formula, symmetry, system, functional, electron affinity [eV]
Ba2AuN, R3m, "(11-20) surface plane, d_slab = 7.9 Å", r2SCAN, 1.55
BaCaPb, P4/nmm, "(101) surface plane, d_slab = 13.3 Å", r²SCAN+rVV10, 3.81